Simulation summary

TASK run on As-vacancy defect close to the Al2O3-on-InAs(001) interface (InAs termination: In), 2.0 Å from interface 1 into the InAs, whose upper (001) face is cation-terminated and abuts Al2O3 (remark: one site in one model; one charge is only metastable; a nearby site is lower; a lower state of another sort isn't counted; includes a wider rearrangement of the stack; the defect moves or rebonds away from this site; the same calculation in HSE06 missed its lab check) finished: +2/+1 trap level above the InAs valence band edge = -0.10 eV, +1/0 trap level above the InAs valence band edge = 1.06 eV, +1/-1 trap level above the InAs valence band edge = 0.91 eV